Computed values

Calculations on SiBrCl* dissociation to SiBr* + Cl* over the hexagonal MoSi₂(101̄1) surface with Si termination with harmonic transition-state theory on optB88-vdW//rev-vdW-DF2 (remark: the same calculation in rev-vdW-DF2 missed its lab check on barriers) yield a log10 of the forward rate constant in s⁻¹ (200 °C) of 8.6, a log10 of the forward rate constant in s⁻¹ (300 °C) of 9.2, a log10 of the forward rate constant in s⁻¹ (400 °C) of 9.7 and a log10 of the backward rate constant in s⁻¹ (300 °C, per site at unit coverages) of 6.1.
Calculations on the formation of Hhfac* and CH₃CH₂O* from hfac* and CH₃CH₂OH* on Ir(111) (Hhfac: hexafluoroacetylacetone (enol), hfac: hexafluoroacetylacetonate) with harmonic transition-state theory on RPBE//rev-vdW-DF2 (remark: a lower minimum lies just before the saddle) yield a log10 of the forward rate constant in s⁻¹ (200 °C, per site at unit coverages) of 9.9, a log10 of the forward rate constant in s⁻¹ (300 °C, per site at unit coverages) of 10.4 and a log10 of the forward rate constant in s⁻¹ (400 °C, per site at unit coverages) of 10.7.
With harmonic transition-state theory on r²SCAN+rVV10//rev-vdW-DF2, we obtain for the decomposition of surface-bound AlH(CH₃)I to surface-bound AlHI and CH₃ on aluminum-terminated Al₃Ti(110) (remark: the same calculation in rev-vdW-DF2 missed its lab check on barriers) a log10 of the forward rate constant in s⁻¹ (200 °C) of 7.5, a log10 of the forward rate constant in s⁻¹ (300 °C) of 8.3, a log10 of the forward rate constant in s⁻¹ (400 °C) of 8.8, a log10 of the backward rate constant in s⁻¹ (300 °C, per site at unit coverages) of 12.3 and a log10 of the reaction probability per collision from the gas (300 °C) of 0.0.
With harmonic transition-state theory on optB88-vdW//rev-vdW-DF2, we obtain for the loss of one H atom from adsorbed CH₂C(C)NCHC to the Ni(111) surface, leaving CHC(C)NCHC* and H* (remark: the same calculation in rev-vdW-DF2 missed its lab check on barriers) a log10 of the forward rate constant in s⁻¹ (200 °C) of 7.0, a log10 of the forward rate constant in s⁻¹ (300 °C) of 8.1, a log10 of the forward rate constant in s⁻¹ (400 °C) of 8.9 and a log10 of the backward rate constant in s⁻¹ (300 °C, per site at unit coverages) of 8.3.
Calculations on the reaction Al(N(CH3)2)2(EtCp)* → Al(N(CH3)2)(EtCp)* + N(CH3)2* on Al/Ir-terminated IrAl(110) with harmonic transition-state theory on optB88-vdW//rev-vdW-DF2 (remark: the same calculation in rev-vdW-DF2 missed its lab check on barriers) yield a log10 of the forward rate constant in s⁻¹ (200 °C) of 1.7, a log10 of the forward rate constant in s⁻¹ (300 °C) of 3.7, a log10 of the forward rate constant in s⁻¹ (400 °C) of 5.1, a log10 of the backward rate constant in s⁻¹ (300 °C, per site at unit coverages) of 3.2 and a log10 of the reaction probability per collision from the gas (300 °C) of 0.0.
Calculations on the reaction Ru(Me-amd)2(CO)2* + O* → Ru(Me-amd)2(CO)* + CO2* on Ru(10-11) (Me-amd: N,N'-dimethylacetamidinate) with harmonic transition-state theory on r²SCAN+rVV10//rev-vdW-DF2 (remark: the same calculation in rev-vdW-DF2 missed its lab check on barriers; only an estimate, as no saddle converged) yield a log10 of the forward rate constant in s⁻¹ (200 °C, per site at unit coverages) of -6.6, a log10 of the forward rate constant in s⁻¹ (300 °C, per site at unit coverages) of -3.1, a log10 of the forward rate constant in s⁻¹ (400 °C, per site at unit coverages) of -0.7 and a log10 of the backward rate constant in s⁻¹ (300 °C, per site at unit coverages) of 0.3.
With harmonic transition-state theory on rev-vdW-DF2, we obtain for the reaction cyclo[CH(O)CHCHCHCH]* → CHCHCHCHCHO* on Mo(110) (remark: this method missed its lab check on barriers) a log10 of the forward rate constant in s⁻¹ (200 °C) of 7.0, a log10 of the forward rate constant in s⁻¹ (300 °C) of 8.0, a log10 of the forward rate constant in s⁻¹ (400 °C) of 8.8 and a log10 of the backward rate constant in s⁻¹ (300 °C) of 3.6.
With harmonic transition-state theory on optB88-vdW//rev-vdW-DF2, we obtain for the reaction Cu(Cp)* → Cu(cyclo[CCHCHCHCH])* + H* on Al-terminated θ-CuAl2(001) (remark: the same calculation in rev-vdW-DF2 missed its lab check on barriers) a log10 of the forward rate constant in s⁻¹ (200 °C) of -0.9, a log10 of the forward rate constant in s⁻¹ (300 °C) of 1.4, a log10 of the forward rate constant in s⁻¹ (400 °C) of 3.0 and a log10 of the backward rate constant in s⁻¹ (300 °C, per site at unit coverages) of 1.4.
With harmonic transition-state theory on rev-vdW-DF2, we obtain for the loss of one H atom from adsorbed CH₂OH to the W(110) surface, leaving CHOH* and H* (remark: this method missed its lab check on barriers) a log10 of the forward rate constant in s⁻¹ (200 °C) of 8.7, a log10 of the forward rate constant in s⁻¹ (300 °C) of 9.5, a log10 of the forward rate constant in s⁻¹ (400 °C) of 10.0 and a log10 of the backward rate constant in s⁻¹ (300 °C, per site at unit coverages) of 5.4.
With harmonic transition-state theory on optB88-vdW//rev-vdW-DF2, we obtain for the reaction TiI4* + SiI3* → TiI3* + SiI4* on Si-terminated TiSi(210) (axes b < c < a) (remark: the same calculation in rev-vdW-DF2 missed its lab check on barriers; an adsorbate has partly split; close to its periodic image, so may depend on the cell's size; a lower path, on which other bonds change too, may exist; a much lower path may exist) a log10 of the forward rate constant in s⁻¹ (200 °C, per site at unit coverages) of -13.5, a log10 of the forward rate constant in s⁻¹ (300 °C, per site at unit coverages) of -9.1, a log10 of the forward rate constant in s⁻¹ (400 °C, per site at unit coverages) of -5.9 and a log10 of the backward rate constant in s⁻¹ (300 °C, per site at unit coverages) of -8.2.
With harmonic transition-state theory on rev-vdW-DF2, we obtain for the reaction MoO(OH)Br2* → MoO2Br2* + H* on Mo/N-terminated β-Mo2N(001) (remark: this method missed its lab check on barriers) a log10 of the forward rate constant in s⁻¹ (200 °C) of 4.4, a log10 of the forward rate constant in s⁻¹ (300 °C) of 5.8, a log10 of the forward rate constant in s⁻¹ (400 °C) of 6.8 and a log10 of the backward rate constant in s⁻¹ (300 °C, per site at unit coverages) of -2.4.
Calculations on the reaction SiCl3CH3* → CH3* + SiCl3* on Si-terminated MnP-type RhSi(011) (axes b < a < c) with harmonic transition-state theory on RPBE//rev-vdW-DF2 (remark: a structure isn't fully relaxed; the reactant is unbound in this method, so this means little) yield a log10 of the forward rate constant in s⁻¹ (200 °C) of -4.4, a log10 of the forward rate constant in s⁻¹ (300 °C) of -1.4 and a log10 of the forward rate constant in s⁻¹ (400 °C) of 0.8.
With harmonic transition-state theory on r²SCAN+rVV10//rev-vdW-DF2, we obtain for the reaction Ru(Me-amd)2(CO)2* → Ru(Me-amd)2(CO)* + CO* on Ru/Si-terminated CsCl-type RuSi(110) (Me-amd: N,N'-dimethylacetamidinate) (remark: the same calculation in rev-vdW-DF2 missed its lab check on barriers; no saddle, as the path falls straight to the products) a log10 of the forward rate constant in s⁻¹ (200 °C) of 10.6, a log10 of the forward rate constant in s⁻¹ (300 °C) of 10.4, a log10 of the forward rate constant in s⁻¹ (400 °C) of 10.4, a log10 of the backward rate constant in s⁻¹ (300 °C, per site at unit coverages) of -11.0 and a log10 of the reaction probability per collision from the gas (300 °C) of -0.1.
Calculations on decomposition of surface-bound Cu(P(CH₃)₃) to adsorbed Cu and adsorbed P(CH₃)₃ on copper (111) with harmonic transition-state theory on rev-vdW-DF2 (remark: this method missed its lab check on barriers) yield a log10 of the forward rate constant in s⁻¹ (200 °C) of 5.1, a log10 of the forward rate constant in s⁻¹ (300 °C) of 6.4, a log10 of the forward rate constant in s⁻¹ (400 °C) of 7.3 and a log10 of the backward rate constant in s⁻¹ (300 °C, per site at unit coverages) of 8.1.
With harmonic transition-state theory on r²SCAN+rVV10//rev-vdW-DF2, we obtain for the reaction CH3CNC* + O* → CH2CNC* + OH* on Rh(111) (remark: the same calculation in rev-vdW-DF2 missed its lab check on barriers; the slab's lower magnetic state isn't used) a log10 of the forward rate constant in s⁻¹ (200 °C, per site at unit coverages) of 1.7, a log10 of the forward rate constant in s⁻¹ (300 °C, per site at unit coverages) of 3.5, a log10 of the forward rate constant in s⁻¹ (400 °C, per site at unit coverages) of 4.7 and a log10 of the backward rate constant in s⁻¹ (300 °C, per site at unit coverages) of 5.0.
With harmonic transition-state theory on optB88-vdW//rev-vdW-DF2, we obtain for the SiCl₂(a) → SiCl(a) + Cl(a) step on the C49-TiSi₂(021) slab terminated by Si (bulk cell with a < c < b) (remark: the same calculation in rev-vdW-DF2 missed its lab check on barriers) a log10 of the forward rate constant in s⁻¹ (200 °C) of 7.7, a log10 of the forward rate constant in s⁻¹ (300 °C) of 8.5, a log10 of the forward rate constant in s⁻¹ (400 °C) of 9.1, a log10 of the backward rate constant in s⁻¹ (300 °C, per site at unit coverages) of 3.3 and a log10 of the reaction probability per collision from the gas (300 °C) of 0.0.